Calculated properties

amorphous SiO2 with 4.1 OH per 100 Å² of surface, reaction [C2H3O2]* + Hf(OiPr)4 → OiPr* + [C2H3O2]Hf(OiPr)3 (Hf(OiPr)4 = tetraisopropoxohafnium) at a full inhibitor layer of acetic acid (bound by AcOH + OH* → C2H3O2* + H2O; 3.4 per nm²), at a gas pressure of 10 Pa, in a 1.45 nm² simulation cell / transition-state theory on r2SCAN+rVV10 (remark: not checked against measurements; an unconfirmed saddle; one patch of a glass that a learned potential made; the slab has a lower form; with estimated vibrations) / log10 of the forward prefactor in s⁻¹ at 250 °C, with the adsorbed state as the initial state 13.1 / lg(k/s⁻¹) for the reaction starting from the adsorbed state, 250 °C 5.3
bare Ru(0001) slab, reaction HfCp2Cl2 → Hf(C5H5)2Cl* + Cl* (HfCp2Cl2 = dichlorobis(cyclopentadienyl)hafnium) at a full inhibitor layer of bis(dimethylamino)dimethylsilane (bound by SiMe2(NMe2)2 → SiC6H17N2* + ½ H2; 1.9 per nm²), at a gas pressure of 10 Pa, in a 1.57 nm² simulation cell / transition-state theory on r2SCAN+rVV10 (remark: not checked against measurements; an unconfirmed saddle; its electronic state is in doubt; the inhibitors move aside, over an unknown barrier; with estimated vibrations) / log10 of the forward prefactor in s⁻¹ at 250 °C, with the adsorbed state as the initial state 11.6 / lg(k/s⁻¹) for the reaction starting from the adsorbed state, 250 °C 2.7
amorphous Al2O3 with 7.2 OH per nm², reaction O-H* + MoCl5 → O-MoCl4* + HCl at a full inhibitor layer of dichlorodimethylsilane (bound by SiMe2Cl2 + H* → SiC2H6Cl* + HCl; 3.6 per nm²), 1.11 nm² cell, gas at 10 Pa / transition-state theory on r2SCAN+rVV10 (remark: not checked against measurements; from a constrained structure, not a true saddle; one patch of a glass that a learned potential made; the slab has a lower form; with estimated vibrations) / log10 of the forward prefactor in s⁻¹ at 400 °C, with the adsorbed state as the initial state 10.3 / lg(k/s⁻¹) for the reaction starting from the adsorbed state, 400 °C -24.7
bare W(110), reaction [C2H5O]* + HfI4 → I* + [C2H5O]HfI3 at a full inhibitor layer of ethanol (bound by EtOH → C2H5O* + ½ H2; 6.7 per nm²), less one molecule per cell,, 1.48 nm² cell, gas at 10 Pa / transition-state theory on r2SCAN+rVV10 (remark: not checked against measurements; a lower path may exist; from a constrained structure, not a true saddle; the reference layer relaxed to a lower form; the top may be a constrained point on the way into the layer; with estimated vibrations) / log10 of the forward prefactor in s⁻¹ at 250 °C, with the adsorbed state as the initial state 12.9 / lg(k/s⁻¹) for the reaction starting from the adsorbed state, 250 °C -3.0
amorphous HfO2 with 6.7 OH per 100 Å² of surface, reaction Hf(NMe2)4 → HfC8H24N4(H)* (in which the surface's O-H bond parts, with what it took from the surface in brackets; Hf(NMe2)4 = tetrakis(dimethylamido)hafnium) at a full inhibitor layer of chlorotrimethylsilane (bound by SiMe3Cl + H* → SiC3H9* + HCl; 2.5 per nm²), less one molecule per cell,, at a gas pressure of 10 Pa, in a 1.19 nm² simulation cell / transition-state theory on r2SCAN+rVV10 (remark: not checked against measurements; one patch of a glass that a learned potential made; with estimated vibrations) / log10 of the forward prefactor in s⁻¹ at 250 °C, with the adsorbed state as the initial state 9.9 / lg(k/s⁻¹) for the reaction starting from the adsorbed state, 250 °C 8.1
a-Si3N4 with 4.3 NH2/nm² and 4.3 NH/nm², reaction Mo(MeCp)(CO)2(NO) → Mo(MeCp)(CO)(NO)* + CO (Mo(MeCp)(CO)2(NO) = dicarbonyl(methylcyclopentadienyl)(nitrosyl)molybdenum) at a full inhibitor layer of acetylacetone (enol) (bound by Hacac + NH2* → C5H7O2* + NH3; 3.4 per nm²), less one molecule per cell,, at a gas pressure of 10 Pa, in a 1.16 nm² simulation cell / transition-state theory on r2SCAN+rVV10 (remark: not checked against measurements; an unconfirmed saddle; its edge-sharing tetrahedra may be unusually reactive; one patch of a glass that a learned potential made; the slab has a lower form; with estimated vibrations) / log10 of the forward prefactor in s⁻¹ at 250 °C, with the adsorbed state as the initial state 12.4 / lg(k/s⁻¹) for the reaction starting from the adsorbed state, 250 °C -11.3
TiN(100) (clean surface), reaction [C4H9S]* + Ru(chd)(CO)3 → [C4H9S]Ru(chd)(CO)2* + CO (Ru(chd)(CO)3 = tricarbonyl(1,3-cyclohexadiene)ruthenium) at a full inhibitor layer of butanethiol (bound by BuSH → C4H9S* + ½ H2; 5.6 per nm²), at a gas pressure of 10 Pa, in a 1.78 nm² simulation cell / transition-state theory on r2SCAN+rVV10 (remark: not checked against measurements; from a constrained structure, not a true saddle; its electronic state is in doubt; the reference layer relaxed to a lower form; with estimated vibrations) / log10 of the forward prefactor in s⁻¹ at 250 °C, with the adsorbed state as the initial state 11.3 / lg(k/s⁻¹) for the reaction starting from the adsorbed state, 250 °C -41.8
hydroxylated m-ZrO2(-111), bridging OH coverage 4.5 nm⁻², reaction O-H* + MoO2Cl2 → O-MoO2Cl* + HCl at a full inhibitor layer of butanethiol (bound by BuSH + OH* → C4H9S* + H2O; 3.0 per nm²), at a gas pressure of 10 Pa, in a 1.33 nm² simulation cell / transition-state theory on r2SCAN+rVV10 (remark: not checked against measurements; from a constrained structure, not a true saddle; the products lie above the transition state; with estimated vibrations) / log10 of the forward prefactor in s⁻¹ at 400 °C, with the adsorbed state as the initial state 13.2
amorphous WO3 with 4.1 OH per nm² (a model of tungsten's native oxide), reaction [C5H13O2Si]* + Ru(tmm)(CO)3 → [C5H13O2Si]Ru(tmm)(CO)2* + CO (Ru(tmm)(CO)3 = tricarbonyl(trimethylenemethane)ruthenium) at a full inhibitor layer of trimethoxy(propyl)silane (bound by Si(nPr)(OMe)3 + H* → SiC5H13O2* + CH4O; 2.0 per nm²), 1.46 nm² cell, gas at 10 Pa / transition-state theory on r2SCAN+rVV10 (remark: not checked against measurements; an unconfirmed saddle; one patch of a glass that a learned potential made; with estimated vibrations) / log10 of the forward prefactor in s⁻¹ at 250 °C, with the adsorbed state as the initial state 13.0 / lg(k/s⁻¹) for the reaction starting from the adsorbed state, 250 °C -5.2
bare Cu(111) slab, reaction Hf(NMe2)4 → Hf(NMe2)3* + NMe2* (Hf(NMe2)4 = tetrakis(dimethylamido)hafnium) at a full inhibitor layer of diethyl sulfide (bound by Et2S → C4H9S* + ½ H2; 2.7 per nm²), at a gas pressure of 10 Pa, in a 1.48 nm² simulation cell / transition-state theory on r2SCAN+rVV10 (remark: not checked against measurements; from a constrained structure, not a true saddle; the inhibitors move aside, over an unknown barrier; with estimated vibrations) / log10 of the forward prefactor in s⁻¹ at 250 °C, with the adsorbed state as the initial state 9.9 / lg(k/s⁻¹) for the reaction starting from the adsorbed state, 250 °C -2.0
a-MoO3 surface (4.1 OH nm⁻²) representing the native oxide of molybdenum, reaction [C6H6N]* + MoO2Cl2 → Cl* + [C6H6N]MoO2Cl at a full inhibitor layer of aniline (bound by aniline + OH* → C6H6N* + H2O; 2.7 per nm²), at a gas pressure of 10 Pa, in a 1.46 nm² simulation cell / transition-state theory on r2SCAN+rVV10 (remark: not checked against measurements; an unconfirmed saddle; one patch of a glass that a learned potential made; with estimated vibrations) / log10 of the forward prefactor in s⁻¹ at 400 °C, with the adsorbed state as the initial state 13.2 / lg(k/s⁻¹) for the reaction starting from the adsorbed state, 400 °C 3.8
bare Mo(110) slab, reaction MoO2Br2 → MoO2Br2* (between the inhibitors) at a full inhibitor layer of bis(dimethylamino)dimethylsilane (bound by SiMe2(NMe2)2 → SiC6H17N2* + ½ H2; 2.0 per nm²), at a gas pressure of 10 Pa, in a 1.54 nm² simulation cell / transition-state theory on r2SCAN+rVV10 (remark: not checked against measurements; from a constrained structure, not a true saddle; the adsorbed precursor is ionized, so this holds only at about one per cell; the inhibitors move aside, over an unknown barrier; the top may be a constrained point on the way into the layer; with estimated vibrations) / log10 of the forward prefactor in s⁻¹ at 400 °C, with the adsorbed state as the initial state 12.4 / lg(k/s⁻¹) for the reaction starting from the adsorbed state, 400 °C 11.1